Calculated properties

When a Si atom (bonded to 4 O at 1.59 to 1.63 Å; 1.6 Å into the amorphous SiO2 from the interface) in a stack of SiO2/Si(001) interface is calculated with HSE06 (remark: one small model of the interface), the silicon partial atomic charge (IAO scheme, ground state) is 1.84 e.

We ran PBEsol on C in an interstitial position (C_i) in platinum silicide (PtSi) [Pnma] (remark: not checked against measurements; the crystal distorts easily, so it may depend on the cell; a host atom left its site as it relaxed; may depend on the cell's size) and found that its defect formation energy relative to the lowest-energy C site at the Pt-rich limit where a native defect becomes spontaneous is 1.04 eV, its defect formation energy relative to the lowest-energy C site at the Si-rich limit where a native defect becomes spontaneous is 2.00 eV and its ΔEf relative to the most stable C site (midpoint chemical potentials) is 1.52 eV.

When substitutional Ni on the Si site (Ni_Si) in 4H-SiC [P63mc] (4H polytype, charge +1, spin 1/2, on the hexagonal site of Si, about Cs symmetry, nucleus: Si with 4 C at 1.87 to 1.89 Å, 3.13 Å from the atom with the most spin, mean of 2 alike) is calculated with HSE06 (remark: the isotropic part lacks core polarization), the smallest-magnitude principal value of the ²⁹Si hyperfine tensor is -11.4 MHz, the intermediate-magnitude principal value of the ²⁹Si hyperfine tensor is -11.5 MHz and the ²⁹Si HF tensor principal value Aii (largest in magnitude) is -17.8 MHz.

When the reaction Hf(NMe2)4 → Hf(NMe2)3* + NMe2* (opening one of the surface's Si-N bonds; Hf(NMe2)4 = tetrakis(dimethylamido)hafnium) on amorphous Si3N4 functionalized with fluorine at 4.3 atoms/nm² and NH at 4.3 groups/nm² (1.16 nm² periodic slab, gas held at 10 Pa) is calculated with transition-state theory on ωB97M-V//r2SCAN+rVV10 (remark: r2SCAN+rVV10 missed its lab check on sticking probabilities; crowded by its periodic images; its edge-sharing tetrahedra may be unusually reactive; one patch of a glass that a learned potential made; the product can fall back, so it assumes a further step that takes 1 s; the saddle may be that of another motion; the slab has a lower form), the log10 of the site-normalised net rate (s⁻¹) at 150 °C, parallel reactions not considered is -0.2, the log10 of the site-normalised net rate (s⁻¹) at 250 °C, parallel reactions not considered is -3.4, the log10 of the site-normalised net rate (s⁻¹) at 350 °C, parallel reactions not considered is -5.6 and the log10 of the site-normalised net rate (s⁻¹) at 450 °C, parallel reactions not considered is -7.2.